Computed values

crystal, symmetry, case, functional, remark, result
MoV2S6, "C2/m, no. 12", "nanosheet, 2-layer-thick film", r2SCAN+D3(BJ), -, mean distance to the nearest neighbour 2.308 Å; height between the outermost atoms 9.128 Å; mean spacing of the layers 5.981 Å
Fe2MgBa3O9, "P-3m1, no. 164", "neutral vacant barium site (Va_Ba) (site 2 of 2), 30-site supercell", HSE06 hybrid DFT, doubtful, net spin moment of the cell 2 μB
NbW3S3Se5, Pm, "neutral S vacancy (site 2 of 3), 24-atom cell", GFN1-xTB (tight binding), -, density of states within about 0.4 eV of the Fermi level 0.409 states/eV per atom
Zr3CAs, Cmcm, -, GGA-PBEsol, -, density of states within about 0.2 eV of the Fermi level 0.400 states/eV per atom; shear modulus (Hill average) 98.68 GPa; Young's modulus (Hill average) 246.1 GPa; Poisson's ratio (Hill average) 0.247; longitudinal speed of sound in a polycrystal 6.419 km/s; transverse speed of sound in a polycrystal 3.720 km/s